crystal	case	functional	remark	result
carbon on the oxygen site with added hydrogen near the interface of a-HfO2 on a-InGaZnO4	distance from interface 1 into the amorphous InGaZnO4: 3.1 Å	HSE06	one site in one model; a metastable level; the glass itself may hold the carrier; the passivant doesn't stay bonded at the defect; includes a wider rearrangement of the stack; its depth differs with its charge; this method missed its lab check	+4/+3 CTL referenced to the VBM of amorphous InGaZnO4 2.38 eV; 0/-1 CTL referenced to the VBM of amorphous InGaZnO4 2.16 eV
substitutional N on an O site near the amorphous Al2O3/amorphous InGaZnO4 interface	within a-Al2O3, 5.2 Å beyond interface 2, first shell of 3 Al	HISS	one site in one model; one charge is only metastable; a nearby site is lower; a lower state of another sort isn't counted; includes a wider rearrangement of the stack; not converged with the cell's size; an unsure charge correction; the same calculation in HSE06 missed its lab check	+4/+3 CTL referenced to the VBM of amorphous InGaZnO4 3.61 eV
V_O with 2 N substituted for 2 adjacent O near the amorphous SiO2/amorphous InGaZnO4 interface (model 2)	distance from interface 1 into the amorphous InGaZnO4: 2.3 Å	HSE06	one site in one model; the glass itself may hold the carrier; involves a charge at which two N have bonded as N2 or its anion; the defect moves or rebonds away from this site; includes a wider rearrangement of the stack; an unsure charge correction; its depth differs with its charge; this method missed its lab check	+5/0 CTL referenced to the VBM of amorphous InGaZnO4 2.48 eV